magnesium iridium germanide Mg2IrGe2 (C2/m, no. 12)
functional: DFT (r2SCAN)
absorption of a small sphere in water (400 to 700 nm): 17 μm²/μm³
absorption of a small sphere in water (700 to 1350 nm): 6.9 μm²/μm³

SrPd6Cu6 (Immm)
functional: DFT (r2SCAN)
absorption of a small sphere in water (400 to 700 nm): 18 μm²/μm³
absorption of a small sphere in water (700 to 1350 nm): 6.0 μm²/μm³

Gd-Au-In compound GdAuIn (P-62m, no. 189)
functional: DFT (r2SCAN)
absorption of a small sphere in water (400 to 700 nm): 16 μm²/μm³
absorption of a small sphere in water (700 to 1350 nm): 4.4 μm²/μm³

scandium manganese phosphide ScMn4P2 (P42/mnm, no. 136)
functional: DFT (r2SCAN)
absorption of a small sphere in water (400 to 700 nm): 14 μm²/μm³
absorption of a small sphere in water (700 to 1350 nm): 4.7 μm²/μm³

magnesium aluminum oxide Mg6AlO8 (Fm-3m, no. 225)
functional: DFT (r2SCAN)
absorption of a small sphere in water (400 to 700 nm): 3.1 μm²/μm³
absorption of a small sphere in water (700 to 1350 nm): 26 μm²/μm³

WPt9Cu2 (P4/mmm)
functional: DFT (r2SCAN)
absorption of a small sphere in water (400 to 700 nm): 10 μm²/μm³
absorption of a small sphere in water (700 to 1350 nm): 2.5 μm²/μm³

hafnium tantalum silicide HfTa2Si (Cmcm, no. 63)
functional: DFT (r2SCAN)
absorption of a small sphere in water (400 to 700 nm): 14 μm²/μm³
absorption of a small sphere in water (700 to 1350 nm): 4.5 μm²/μm³

La2PdPt2 (Immm)
functional: DFT (r2SCAN)
absorption of a small sphere in water (400 to 700 nm): 15 μm²/μm³
absorption of a small sphere in water (700 to 1350 nm): 7.4 μm²/μm³

MgPdAl (Imma)
functional: DFT (r2SCAN)
absorption of a small sphere in water (400 to 700 nm): 17 μm²/μm³
absorption of a small sphere in water (700 to 1350 nm): 4.9 μm²/μm³

platinum copper boride Pt6Cu5B (Immm, no. 71)
functional: DFT (r2SCAN)
absorption of a small sphere in water (400 to 700 nm): 15 μm²/μm³
absorption of a small sphere in water (700 to 1350 nm): 4.8 μm²/μm³

silver selenide AgSe2 (Pa-3, no. 205)
functional: DFT (r2SCAN)
absorption of a small sphere in water (400 to 700 nm): 14 μm²/μm³
absorption of a small sphere in water (700 to 1350 nm): 24 μm²/μm³

YMg9Pd3 (C2/m)
functional: DFT (r2SCAN)
absorption of a small sphere in water (400 to 700 nm): 27 μm²/μm³
absorption of a small sphere in water (700 to 1350 nm): 3.1 μm²/μm³

Zr-Zn-Ga compound Zr4ZnGa (P4/mcc, no. 124)
functional: DFT (r2SCAN)
absorption of a small sphere in water (400 to 700 nm): 16 μm²/μm³
absorption of a small sphere in water (700 to 1350 nm): 5.6 μm²/μm³

ordered Ga0.7Al0.3 (C2/m, no. 12)
functional: DFT (r2SCAN)
absorption of a small sphere in water (400 to 700 nm): 1.6 μm²/μm³
absorption of a small sphere in water (700 to 1350 nm): 0.50 μm²/μm³

Mn-Co-Zn compound Mn2Co3Zn3 (Pmmm, no. 47)
functional: DFT (r2SCAN)
absorption of a small sphere in water (400 to 700 nm): 16 μm²/μm³
absorption of a small sphere in water (700 to 1350 nm): 4.8 μm²/μm³

TbPd2Si2 (I4/mmm)
functional: DFT (r2SCAN)
absorption of a small sphere in water (400 to 700 nm): 27 μm²/μm³
absorption of a small sphere in water (700 to 1350 nm): 5.9 μm²/μm³

Ru-Rh-Pt compound RuRh4Pt5 (P4/mmm, no. 123)
functional: DFT (r2SCAN)
absorption of a small sphere in water (400 to 700 nm): 7.8 μm²/μm³
absorption of a small sphere in water (700 to 1350 nm): 1.6 μm²/μm³

ordered Mg0.25Zn0.75 (P63/mmc, no. 194)
functional: DFT (r2SCAN)
absorption of a small sphere in water (400 to 700 nm): 7.2 μm²/μm³
absorption of a small sphere in water (700 to 1350 nm): 3.6 μm²/μm³

Ba-Ni-In compound BaNiIn6 (P4/mmm, no. 123)
functional: DFT (r2SCAN)
absorption of a small sphere in water (400 to 700 nm): 12 μm²/μm³
absorption of a small sphere in water (700 to 1350 nm): 5.7 μm²/μm³

SrIr6SiAs3 (P-6m2)
functional: DFT (r2SCAN)
absorption of a small sphere in water (400 to 700 nm): 10 μm²/μm³
absorption of a small sphere in water (700 to 1350 nm): 5.5 μm²/μm³

Zr-Ta-Pt compound Zr2TaPt (P4/mmm, no. 123)
functional: DFT (r2SCAN)
absorption of a small sphere in water (400 to 700 nm): 16 μm²/μm³
absorption of a small sphere in water (700 to 1350 nm): 4.1 μm²/μm³

Sr-Mg-Zn compound SrMg8Zn4 (I4/mmm, no. 139)
functional: DFT (r2SCAN)
absorption of a small sphere in water (400 to 700 nm): 9.8 μm²/μm³
absorption of a small sphere in water (700 to 1350 nm): 2.4 μm²/μm³

nickel arsenide Ni12As5 (I4/m, no. 87)
functional: DFT (r2SCAN)
absorption of a small sphere in water (400 to 700 nm): 20 μm²/μm³
absorption of a small sphere in water (700 to 1350 nm): 5.5 μm²/μm³

Ti3Rh4Au (P4/mmm)
functional: DFT (r2SCAN)
absorption of a small sphere in water (400 to 700 nm): 8.3 μm²/μm³
absorption of a small sphere in water (700 to 1350 nm): 3.1 μm²/μm³

Sr-Ga-Sn compound Sr3Ga4Sn4 (Immm, no. 71)
functional: DFT (r2SCAN)
absorption of a small sphere in water (400 to 700 nm): 14 μm²/μm³
absorption of a small sphere in water (700 to 1350 nm): 7.0 μm²/μm³

cesium potassium barium chloride Cs4K3BaCl8 (R-3m, no. 166)
functional: r²SCAN+rVV10
absorption of a small sphere in water (400 to 700 nm): 0.85 μm²/μm³
absorption of a small sphere in water (700 to 1350 nm): 2.9 μm²/μm³

Ca2Pt6GeP (Pmmn)
functional: DFT (r2SCAN)
absorption of a small sphere in water (400 to 700 nm): 19 μm²/μm³
absorption of a small sphere in water (700 to 1350 nm): 6.7 μm²/μm³

ordered Ag3Ga0.5Al0.5 (P4/mmm, no. 123)
functional: DFT (r2SCAN)
absorption of a small sphere in water (400 to 700 nm): 27 μm²/μm³
absorption of a small sphere in water (700 to 1350 nm): 1.7 μm²/μm³

Y-Ti-Pd compound YTi2Pd9 (P4/mmm, no. 123)
functional: DFT (r2SCAN)
absorption of a small sphere in water (400 to 700 nm): 8.9 μm²/μm³
absorption of a small sphere in water (700 to 1350 nm): 1.9 μm²/μm³

nickel tin germanide Ni8Sn2Ge (Immm, no. 71)
functional: DFT (r2SCAN)
absorption of a small sphere in water (400 to 700 nm): 24 μm²/μm³
absorption of a small sphere in water (700 to 1350 nm): 5.4 μm²/μm³

lanthanum rhodium gallium antimonide LaRh2GaSb (P4/nmm, no. 129)
functional: DFT (r2SCAN)
absorption of a small sphere in water (400 to 700 nm): 19 μm²/μm³
absorption of a small sphere in water (700 to 1350 nm): 7.5 μm²/μm³

Sc-Cu-In compound Sc6CuIn2 (P-62m, no. 189)
functional: DFT (r2SCAN)
absorption of a small sphere in water (400 to 700 nm): 22 μm²/μm³
absorption of a small sphere in water (700 to 1350 nm): 5.9 μm²/μm³